{"formula": "BaCuSe₂", "case": "slab model of the (001) surface, thickness t ≈ 9 Å (ordered-cell indices)", "xc": "HISS", "E_vac − EF [eV]": 5.66}